Simulation summary

Within HSE06, cobalt(IV) oxide (C2/m, monoclinic) is found to have a computed minimum direct energy gap of 2.83 eV. RbSnMoF6 (Imma, orthorhombic) was studied in r2SCAN+U, where its ΔE to next VB (same spin) equals 0.18 eV. Zr2ZnAl2 (C2/m, monoclinic) was studied in r²SCAN, where its second-order elastic constant C46 equals -2.9 GPa. Within r²SCAN, Sr7La (Fm-3m, cubic) is found to have a site-projected magnetic moment of La of 1.16 μ_B. K2NaScCl6 (P2_1/c, monoclinic) was studied in r2SCAN+rVV10, where its NN Sc–Cl separation equals 2.48 Å, its NN Na–Cl separation equals 2.71 Å and its NN K–Cl separation equals 3.11 Å. Rb2Li2CoO4 (P-1, triclinic) was studied in r2SCAN+U, where its average Rb Bader charge equals 0.84 e, its average Li Bader charge equals 0.88 e, its average Co Bader charge equals 1.66 e and its average O Bader charge equals -1.28 e. Within r2SCAN+U, Ba4MnTa3O12 (Im-3m, cubic) is found to have a NN Ta–O separation of 1.94 Å, a NN Mn–O separation of 2.17 Å and a NN Ba–O separation of 2.91 Å. Within r²SCAN, α-Hf2O(PO4)2 (C2/m) is found to have a splitting of the top two valence bands of 0.00 eV. SrCrTi(PO4)3 (R3c, rhombohedral) was studied in r2SCAN+U, where its electron effective mass equals 8.70 mₑ. Ti3PtC (R-3c) was studied in r²SCAN, where its V_zz(Ti) equals -8.86 ×10²¹ V/m², its asymmetry parameter of the electric field gradient at Ti equals 0.15, its magnitude of e²qQ/h at the Ti site equals 52.9 MHz, its frequency of the uppermost Ti NQR line equals 11.3 MHz, its V_zz(C) equals 0.23 ×10²¹ V/m² and its asymmetry parameter of the electric field gradient at C equals 0.00. Within r2SCAN+U, quadruple perovskite CeCu3Mn4O12 is found to have a 5d-projected electron count per Ce site in the occupied bands of 1.4, a centroid of the occupied Ce 5d PDOS (E_F = 0) of -4.68 eV, a 4f-projected electron count per Ce site in the occupied bands of 0.8, a centroid of the occupied Ce 4f PDOS (E_F = 0) of -2.61 eV, a 3d-projected electron count per Cu site in the occupied bands of 9.2 and a centroid of the occupied Cu 3d PDOS (E_F = 0) of -2.70 eV. Within r2SCAN+U, Al2Np2O5 (P4/mmm, tetragonal) is found to have an energy above the ground-state hull of 98 meV per atom and a crystallographic density D_x of 9.72 g/cm3. LaAlNpO6 (P-31c, trigonal) was studied in r²SCAN, where its electron density-of-states effective mass equals 16 mₑ, its effective density of states in the conduction band at 300 K equals 1.6e+21 cm⁻³, its energy difference from the first conduction band to the next with the same spin equals 0.00 eV, its absolute energy difference between the majority- and minority-spin conduction band edges equals 0.14 eV, its density-of-states mass m_d* for holes equals 20 mₑ and its effective DOS N_v (T = 300 K) equals 2.3e+21 cm⁻³. Within r2SCAN+rVV10, Ba6PSe2Br3 (C2/m, monoclinic) is found to have an interband contribution to ε_2 at 3 eV of 1.5 and an interband contribution to ε_2 at 5 eV of 3.2. NaBiPd2F8 (I422, tetragonal) was studied in r²SCAN, where its 2p-projected electron count per F site in the occupied bands equals 5.6 and its centre of gravity of the occupied F 2p states with respect to the top of the valence band equals -4.59 eV. Within r2SCAN+rVV10, In3BrCl5 (Cmmm, orthorhombic) is found to have a NN In–Cl separation of 2.45 Å and a NN In–Br separation of 2.74 Å. V3Mn4Co (P4/mmm, tetragonal) was studied in r²SCAN, where its site-projected magnetic moment of Co equals 1.71 μ_B. Within r²SCAN, Ta2Nb3Ru3 (R3m, rhombohedral) is found to have a real permittivity ε′ at 633 nm of 6.3 and a dielectric loss factor ε″ at 633 nm wavelength of 42. SrCu2GeS4 (P3_221, trigonal) was studied in HSE06, where its computed band gap equals 2.4 eV. In experiments on SrCu2GeS4 (trigonal), the band gap is 2.8 eV. Within r²SCAN, Au2SnSb (Pmmm) is found to have a mean atomic volume of 23 Å3/atom. CaScNi4 (F-43m, cubic) was studied in r²SCAN, where its second-order elastic constant C11 equals 174 GPa, its second-order elastic constant C12 equals 104 GPa and its second-order elastic constant C44 equals 57.4 GPa. Within r²SCAN, BaPt (P63/mmc) is found to have a density of states at the Fermi energy including spin-orbit interaction of 0.26 per eV per atom. BaSb2Se4 (P21/c) was studied in r2SCAN+rVV10, where its hole effective mass at 12° from the normal to the ab plane equals 0.69 mₑ, its m_h at 12° to [100] equals 1.4 mₑ and its hole eff. mass (b direction) equals 9.8 mₑ. Within r²SCAN, Mg4RhAu (C2/m) is found to have a ρλ along the worst axis of 15.9 ×10⁻¹⁶ Ω m². C7H7NO6Sr (P-1) was studied in r2SCAN+rVV10, where its average Sr Bader charge equals 1.71 e, its average C Bader charge equals 0.64 e, its average O Bader charge equals -1.29 e, its average N Bader charge equals -1.32 e and its average H Bader charge equals 0.41 e. Within r²SCAN, FrPa2F11 (Ibam, orthorhombic) is found to have an average Bader volume of Fr of 40.8 Å3, an average Bader volume of Pa of 15.4 Å3 and an average Bader volume of F of 16.9 Å3. Within r²SCAN, MgTi5Rh6 (Immm, orthorhombic) is found to have a λ_dip (reflectance) of 610 nm and a reflectance at the dip of 43 %. La2Zn3Ga5 (Ibam, orthorhombic) was studied in r²SCAN, where its interband contribution to ε_2 at 3 eV equals 19 and its interband contribution to ε_2 at 5 eV equals 6.9. MnRh3Al2 (P4/mmm, tetragonal) was studied in r²SCAN, where its magnetic moment per atom equals 0.0 Bohr magnetons per atom. Ca6RhAu2 (P-62m, hexagonal) was studied in r²SCAN, where its E_f equals -0.6 eV per atom. Within HSE06, V3S4 (C2/m) is found to have a minimum electron effective mass m*_e,min over all directions of 0.35 mₑ, a conduction-band effective mass along the heaviest axis of 1.7 mₑ, an electron density-of-states effective mass of 1.4 mₑ, an effective density of states in the conduction band at 300 K of 4e+19 cm⁻³, an effective mass of holes of 0.42 mₑ and a hole effective mass along the lightest direction of 0.19 mₑ. Within r2SCAN + spin-orbit coupling, K2BaSbF (P4/mmm, tetragonal) is found to have a spin splitting ΔE_VB of 0.00 meV, a linear spin-splitting coefficient for holes of 0.00 eV Å, a conduction-band spin splitting of 0.00 meV and a spin-splitting parameter α of the conduction band of 0.00 eV Å.